At the WC level, neutral nitrogen at an interstitial site (N_{i}) in GaMnVC [P-3m1] (simulation box of 32 atoms) (remark: doubtful) shows a net spin magnetic moment per cell of 17.5 μ_B.

At the EV93 level, a neutral Cl vacancy in Cs2UO2Cl4 [C2/m] (36-atom cell) shows a net spin magnetic moment per cell of 1.001 μ_B and a maximum site-projected spin moment of 0.567 μ_B.

According to DFT (PBEsol), phosphorus at the oxygen position (P_{O}) (site 4 of 4) in CaGe2O5 [Pbam] (site fraction 1/20) has a net spin magnetic moment per cell of 1 μ_B and a maximum site-projected spin moment of 0.398 μ_B.

According to TM, hafnium at the strontium position (Hf_{Sr}) in cubic perovskite SrSiO3 (site fraction 1/8) (remark: doubtful) has a net spin magnetic moment per cell of 0.222 μ_B and a maximum site-projected spin moment of 0.023 μ_B.

At the optB86b-vdW level, a neutral Na interstitial in CsNaPb2Br6 [R3] (30-atom cell) (remark: doubtful: the moment doesn't fit the electron count, so bands are partly filled on this k-mesh) shows a net spin magnetic moment per cell of 0.599 μ_B and a maximum site-projected spin moment of 0.092 μ_B.

According to HISS, vanadium at the zirconium position in a sheet of ZrS2 (11.1% V substitution) has a net spin magnetic moment per cell of 1 μ_B and a maximum site-projected spin moment of 1.082 μ_B.

According to optB88-vdW, iridium at the silicon position (Ir_{Si}) (site 1 of 3) in HP2-SiS2 (site fraction 1/12) has a net spin magnetic moment per cell of 1.001 μ_B and a maximum site-projected spin moment of 0.422 μ_B.

According to DFT (PBEsol), tungsten at the mercury position (W_{Hg}) in stannite HgCu2SiTe4 [I-42m] (site fraction 1/4) (remark: doubtful: the moment doesn't fit the electron count, so bands are partly filled on this k-mesh) has a net spin magnetic moment per cell of 1.642 μ_B and a maximum site-projected spin moment of 0.823 μ_B.

According to r2SCAN meta-GGA, carbon at the oxygen position (C_{O}) (6-fold site) in Ta2SrBa3O9 [P-3m1] (3.7% C substitution) has a net spin magnetic moment per cell of 2 μ_B.

At the r²SCAN+D3(BJ)-ATM level, fluorine at the oxygen position (F_{O}) in PdRb2O2 [Immm] (site fraction 1/14) shows a net spin magnetic moment per cell of 1 μ_B and a maximum site-projected spin moment of 0.597 μ_B.

At the DFT-LDA level, antimony at the selenium position (Sb_{Se}) in CsHSe [R3m] (site fraction 1/16) shows a net spin magnetic moment per cell of 1 μ_B and a maximum site-projected spin moment of 0.929 μ_B.

At the TASK level, a neutral missing silicon atom (V_{Si}) (site 2 of 6) in SnSi6 [C2/m] (simulation box of 42 atoms) (remark: doubtful: the moment doesn't fit the electron count, so bands are partly filled on this k-mesh) shows a net spin magnetic moment per cell of 0.665 μ_B and a maximum site-projected spin moment of 0.175 μ_B.

According to r2SCAN meta-GGA, a neutral missing oxygen atom (V_{O}) (site 1 of 4) in Fe2P2O7 [P21/c] (simulation box of 44 atoms) has a net spin magnetic moment per cell of 32 μ_B and a maximum site-projected spin moment of 3.566 μ_B.

At the HSE06 hybrid DFT level, phosphorus at the selenium position (P_{Se}) (4-fold site) in Fe3Se4 [R-3] (site fraction 1/16) shows a net spin magnetic moment per cell of 29.01 μ_B and a maximum site-projected spin moment of 2.834 μ_B.

According to DFT-LDA, molybdenum at the tin position (Mo_{Sn}) in chalcopyrite SnCdP2 [I-42d] (site fraction 1/8) (remark: doubtful: the moment doesn't fit the electron count, so bands are partly filled on this k-mesh) has a net spin magnetic moment per cell of 1.109 μ_B and a maximum site-projected spin moment of 0.609 μ_B.

According to r²SCAN+rVV10, a neutral missing indium atom (V_{In}) (site 2 of 3) in AlIn6ScN8 [C2/m] (simulation box of 32 atoms) has a net spin magnetic moment per cell of 3 μ_B and a maximum site-projected spin moment of 0.432 μ_B.

According to r2SCAN meta-GGA, Ge substituting for Sb in Ca2MnSbO6 [C2/m] (1 in 4) (remark: not the ground state) has a net spin magnetic moment per cell of 15 μ_B and a maximum site-projected spin moment of 3.304 μ_B.

According to vdW-DF-C09, phosphorus at the oxygen position (P_{O}) (next to 1 Bi) in BiBa2KO5 [Immm] (site fraction 1/20) has a net spin magnetic moment per cell of 1 μ_B and a maximum site-projected spin moment of 0.730 μ_B.

At the r2SCAN meta-GGA level, iodine at the chlorine position (I_{Cl}) (3-fold site) in Mn3Na2Cl8 [R-3m] (site fraction 1/16) shows a net spin magnetic moment per cell of 30 μ_B and a maximum site-projected spin moment of 4.542 μ_B.

According to DFT-LDA, a neutral Ac vacancy in Ac2SH4 [R-3m] (49-atom cell) (remark: doubtful: the moment doesn't fit the electron count, so bands are partly filled on this k-mesh) has a net spin magnetic moment per cell of 0.549 μ_B and a maximum site-projected spin moment of 0.017 μ_B.

According to DFT (PBEsol), titanium at the indium position (Ti_{In}) in InScY2N4 [Pmm2] (site fraction 1/4) (remark: doubtful) has a net spin magnetic moment per cell of 0.170 μ_B and a maximum site-projected spin moment of 0.040 μ_B.

According to DFT (PBEsol), S substituting for F in matlockite-type BaFI [P4/nmm] (1 in 8) has a net spin magnetic moment per cell of 0.991 μ_B and a maximum site-projected spin moment of 0.309 μ_B.

According to r2SCAN meta-GGA, indium at the germanium position (In_{Ge}) in Na2GeHfSe4 [P2/m] (site fraction 1/4) (remark: doubtful) has a net spin magnetic moment per cell of 0.334 μ_B and a maximum site-projected spin moment of 0.060 μ_B.

According to r2SCAN meta-GGA, a neutral missing fluorine atom (V_{F}) in CoBaF6 [R-3m] (simulation box of 32 atoms) has a net spin magnetic moment per cell of 19 μ_B and a maximum site-projected spin moment of 3.441 μ_B.

According to HSE06+D3(BJ), chlorine at the selenium position (Cl_{Se}) (site 1 of 7) in Sn3ZrSSe7 [P1] (site fraction 1/14) (remark: doubtful) has a net spin magnetic moment per cell of 0.000 μ_B and a maximum site-projected spin moment of 0.000 μ_B.

At the DFT (PBEsol) level, nitrogen at the oxygen position (N_{O}) (site 3 of 4) in CrLi2O4 [R-3] (site fraction 1/24) shows a net spin magnetic moment per cell of 1 μ_B and a maximum site-projected spin moment of 0.495 μ_B.

At the WC level, a neutral missing indium atom (V_{In}) (site 2 of 4) in In5CuSe8 [C2] (simulation box of 28 atoms) (remark: doubtful: the moment doesn't fit the electron count, so bands are partly filled on this k-mesh) shows a net spin magnetic moment per cell of 0.500 μ_B and a maximum site-projected spin moment of 0.061 μ_B.

According to DFT (PBEsol), F substituting for O in CsK4CuO2Se [P4/mmm] (1 in 8) (remark: doubtful: the moment doesn't fit the electron count, so bands are partly filled on this k-mesh) has a net spin magnetic moment per cell of 0.750 μ_B and a maximum site-projected spin moment of 0.050 μ_B.

At the r2SCAN meta-GGA level, a neutral missing rubidium atom (V_{Rb}) in RbAsO2 [Pbcm] (simulation box of 32 atoms) shows a net spin magnetic moment per cell of 1 μ_B and a maximum site-projected spin moment of 0.176 μ_B.

According to r²SCAN+rVV10, ruthenium at the zinc position (Ru_{Zn}) (site 5 of 8) in ZnS [P3m1] (site fraction 1/24) has a net spin magnetic moment per cell of 2 μ_B and a maximum site-projected spin moment of 1.302 μ_B.

At the DFT (PBEsol) level, N substituting for P in a sheet of CrPO5 (1 in 4) shows a net spin magnetic moment per cell of 4 μ_B and a maximum site-projected spin moment of 0.775 μ_B.

According to DFT-LDA, cobalt at the selenium position (Co_{Se}) (site 2 of 2) in 3R-GaSe (site fraction 1/14) has a net spin magnetic moment per cell of 0.945 μ_B and a maximum site-projected spin moment of 1.022 μ_B.